First-principles data

21H-SiC (P3m1), +3% biaxial strain in the (0001) plane, other dimensions held
functional: r²SCAN+D3(BJ)
calculated lowest direct bandgap: 3.080 eV
expt.: unstrained SiC (3C, F-43m): smallest direct gap 5.8 eV (X5v-X1c critical point transition, assigned with band calculation, reflectivity)

Li2CdSiS2Se2 (Cc), +1.5% biaxial strain in the (001) plane
functional: TASK
calculated lowest direct bandgap: 3.281 eV

monoclinic Ga3In3Sb5As (Pm, no. 6)
functional: r2SCAN
remark: doubtful: the gap is so narrow that the bands may be crossed or inverted
calculated lowest direct bandgap: 0.127 eV

monoclinic Cd6S2SeTe3 (Cm, no. 8), +1% equibiaxial strain in (001)
functional: MS2
calculated lowest direct bandgap: 0.733 eV

monoclinic C2H6Zn (P21/c, no. 14)
functional: evGW@r²SCAN
calculated lowest direct bandgap: 7.735 eV

hexagonal CrGe2 (P6222, no. 180)
functional: HSE06
calculated lowest direct bandgap: 1.301 eV

corundum-type gallium oxide, under +1.5% shear between [0001] and [11-20]
functional: PBEsol
calculated lowest direct bandgap: 2.922 eV
expt.: unstrained Ga2O3 (α (corundum), R-3c): smallest direct gap 5.3 eV

monoclinic Sc4TeSe5 (C2, no. 5)
functional: PBEsol
calculated lowest direct bandgap: 0.800 eV

tetragonal Ga2AgPSe2 (I-4m2, no. 119)
functional: HSE06
calculated lowest direct bandgap: 1.313 eV

double perovskite AgCs2AsCl6, using the Cs2AgSbCl6 cell parameters
functional: HSE06
calculated lowest direct bandgap: 3.264 eV

monoclinic AgScBaSe3 (P21/m, no. 11), +0.8% equibiaxial strain in (001)
functional: HSE06
calculated lowest direct bandgap: 1.640 eV

chalcopyrite copper aluminum diselenide (I-42d, no. 122), [001] axis strained uniaxially by -0.5%
functional: r²SCAN0
remark: doubtful: the differences between the cells may be largely numerical noise or rounding
calculated lowest direct bandgap: 3.275 eV
expt.: unstrained CuAlSe2 (I-42d): band gap 2.7 eV

monoclinic SnTa2O6 (C2/m, no. 12), -1.6% equibiaxial strain in (001)
functional: PBEsol
calculated lowest direct bandgap: 2.570 eV

BaBiLiSSe2 (Cmcm)
functional: PBEsol
calculated lowest direct bandgap: 1.531 eV

monoclinic RnF3 (P21/c, no. 14)
functional: HSE06+D3
calculated lowest direct bandgap: 4.607 eV

triclinic AlInLi2SSe3 (P1, no. 1)
functional: PBE0
calculated lowest direct bandgap: 4.030 eV
median optical excitation energy: 7.686 eV